Simulation summary

Formula; Case; Theory; Remark; Overall ΔE‡ (no ZPE correction) [eV]; Barrier zero-point correction ΔZPE [eV]; Rate prefactor ν at 300 °C [s⁻¹]
migration of the F atom from a deeper site toward the Si-terminated (110) surface of Mo3Si; absorbed F (up to 2.15 Å deep) to adsorbed, each in its lowest-energy site, 1.5 atoms/nm²; rev-vdW-DF2; "not checked against measurements; the saddle leads to a state with a displaced host atom"; 0.14; -0.03; 8.6e+12